DFT results

- epsilon1-copper germanide: DFT (r2SCAN) net moment 0.00 μB per atom